Calculated properties

G0W0 from r2SCAN, with spin-orbit coupling where it matters, averaged at 300 K, over all directions predicts that CdZnTe2 (space group R3m) has an average hole effective mass (G0W0) of 0.434 m_0. G0W0 from r2SCAN, with spin-orbit coupling where it matters, averaged at 300 K, over all directions predicts that Al$_{5}$As$_{3}$S$_{3}$ (space group #8) (start: r²SCAN, carriers: holes) has an average hole effective mass (G0W0) of 0.472 m_0. G0W0 from HSE06, with spin-orbit coupling where it matters, averaged at 300 K, over all directions gives Ga$_{3}$AlSb$_{4}$ (space group #215) (start: HSE06, carriers: holes) an average hole effective mass (G0W0) of 0.311 m_0. G0W0 from r2SCAN, with spin-orbit coupling where it matters, averaged at 300 K, over all directions gives AgMg2GaS4 (space group Pmn21) (start: r²SCAN, carriers: holes) an average hole effective mass (G0W0) of 2.769 m_0. G0W0 from r2SCAN, with spin-orbit coupling where it matters, averaged at 300 K, over all directions predicts that Ag3InGa2Se6 (space group I-4) has an average hole effective mass (G0W0) of 0.59 m_0. G0W0 from r2SCAN, with spin-orbit coupling where it matters, averaged at 300 K, over all directions predicts that Ca$_{4}$Bi$_{2}$O (space group #139) has an average hole effective mass (G0W0) of 0.308 m_0. G0W0 from r2SCAN, with spin-orbit coupling where it matters, averaged at 300 K, over all directions predicts that AlGeSe (space group #166) has an average hole effective mass (G0W0) of 0.278 m_0. G0W0 from r2SCAN, with spin-orbit coupling where it matters, averaged at 300 K, over all directions gives NaInTe2 (space group I4/mcm) an average hole effective mass (G0W0) of 0.579 m_0. G0W0 from r2SCAN, with spin-orbit coupling where it matters, averaged at 300 K, over all directions predicts that Ba$_{5}$Si$_{8}$O$_{21}$ (space group #15) (start: r²SCAN, carriers: holes) (remark: or more) has an average hole effective mass (G0W0) of 50 m_0. G0W0 from r2SCAN, with spin-orbit coupling where it matters, averaged at 300 K, over all directions predicts that BaSbO$_{2}$Br (space group #63) has an average hole effective mass (G0W0) of 2.788 m_0. G0W0 from r2SCAN, with spin-orbit coupling where it matters, averaged at 300 K, over all directions gives Ag2O3 (space group Fdd2) (start: r²SCAN, carriers: holes) an average hole effective mass (G0W0) of 4.20 m_0. G0W0 from r2SCAN, with spin-orbit coupling where it matters, averaged at 300 K, over all directions predicts that CaIn$_{2}$P$_{2}$ (space group #194) has an average hole effective mass (G0W0) of 0.244 m_0. G0W0 from r2SCAN, with spin-orbit coupling where it matters, averaged at 300 K, over all directions gives Ga$_{2}$SbP (space group #122) an average hole effective mass (G0W0) of 0.394 m_0.